When Ag substituting for Mn in MgMnHfSe4 [Imma] (1 in 4) is calculated with HSE06 (remark: doubtful: it includes the strain energy of another functional's geometry), the substitutional energy is 2.60 eV.

We ran r2SCAN+D3(BJ) on an In-for-Zn substitution (InZn) (site 1 of 4) in monoclinic Cd₂Zn₄S₃Se₃ [Pm, #6] (1-in-8 replacement) and found that its substitutional energy is 1.59 eV.

When an Al-for-Rh substitution (AlRh) in tetragonal CaRhN [P4₂/mmc, #131] (1-in-8 replacement) is calculated with PET-OMat-S (machine-learned potential), the substitutional energy is -0.41 eV.

We ran PET-OMat-S (machine-learned potential) on Co substituting for Pd (site 1 of 3) in Sr2Pd4InAs3 [C222] (1 in 12) and found that its substitutional energy is 0.64 eV.

We ran r2SCAN on a Br-for-S substitution (BrS) (site 2 of 3) in hexagonal Y₃CuSiS₇ [P6₃, #173] (1-in-14 replacement) and found that its substitutional energy is 1.85 eV.

When a Ru-for-Fe substitution (Ru_Fe) in cubic V₂MoFe [Fm3̄m, #225] (1-in-8 replacement) is calculated with r2SCAN, the substitutional energy is -0.99 eV.

When a Ni-for-Sn substitution (NiSn) in A15 Nb₃Sn (1-in-8 replacement) is calculated with LDA (remark: doubtful: it includes the strain energy of another functional's geometry), the substitutional energy is 1.26 eV.

We ran MACE-MPA-0 (machine-learned potential) on a Bi-for-Zn substitution (BiZn) in tetragonal ZnAl₂GeN₄ [I4̄2m, #121] (1-in-5 replacement) and found that its substitutional energy is 3.52 eV.

When a Pd-for-Ag substitution (PdAg) in tetragonal BaAgIn₆ [P4/mmm, #123] (1-in-4 replacement) is calculated with r2SCAN (remark: doubtful), the substitutional energy is -1.04 eV.

When Ge substituting for Al in AuAl [P-6m2] (1 in 12) is calculated with optB88-vdW (remark: doubtful: it includes the strain energy of another functional's geometry), the substitutional energy is 1.26 eV.

When Zn substituting for Mn in V6MnIn [Pm-3] (1 in 4) is calculated with r2SCAN+rVV10, the substitutional energy is -0.11 eV.

When a Sb-for-Se substitution (SbSe) (site 3 of 5) in monoclinic ordered Cd₀.₆Hg₀.₄Se [Cm, #8] (1-in-15 replacement) is calculated with PET-OMat-S (machine-learned potential), the substitutional energy is 1.73 eV.

When a Nb-for-Ti substitution (NbTi) in cubic Laves phase TiCo₂ (1-in-8 replacement) is calculated with SG4, the substitutional energy is 0.45 eV.

When a P-for-Se substitution (PSe) (next to 3 Cd and 3 Pb) in monoclinic Pb₄CdSe₂Te₃ [Cm, #8] (1-in-6 replacement) is calculated with PET-OMat-S (machine-learned potential), the substitutional energy is 1.53 eV.

When Ti substituting for Cu in stannite Cu2ZnGeSe4 [I-42m] (1 in 8) is calculated with r2SCAN, the substitutional energy is -0.41 eV.

When a Lu-for-Bi substitution (LuBi) in rhombohedral Bi₂Se₃ [R3̄m, #166] (1-in-14 replacement) is calculated with HSE06+D3(BJ), the substitutional energy is -4.03 eV.

We ran MACE-MPA-0 (machine-learned potential) on a P-for-As substitution (PAs) in tetragonal CuAl₃As₂Se₂ [P4̄m2, #115] (1-in-8 replacement) and found that its substitutional energy is -0.27 eV.

When a Sn-for-P substitution (SnP) in B1 InP (1-in-27 replacement) is calculated with GAM (remark: doubtful), the substitutional energy is 0.11 eV.

We ran PBEsol on B substituting for C in K2NaAg3C6N6 [P-31m] (1 in 12) and found that its substitutional energy is 2.01 eV.

When a Ni-for-Pd substitution (NiPd) in tetragonal Zr₂PdAu₃ [P4mm, #99] (1-in-4 replacement) is calculated with r2SCAN, the substitutional energy is 0.91 eV.

When Ru substituting for In in YInO3 [P63cm] (1 in 6) is calculated with PBEsol, the substitutional energy is 3.77 eV.

We ran r2SCAN on Ta substituting for Ge in A15 Mo3Ge [Pm-3n] (1 in 8) and found that its substitutional energy is 0.97 eV.

We ran rMS-RPBEl on Pt substituting for Ni in Ru2NiB2 [P4/mbm] (1 in 8) (remark: doubtful: it includes the strain energy of another functional's geometry) and found that its substitutional energy is 0.81 eV.

When Nb substituting for Zr in ZrInSeS [R3m] (1 in 7) is calculated with r2SCAN (remark: doubtful: it includes the strain energy of another functional's geometry), the substitutional energy is 1.71 eV.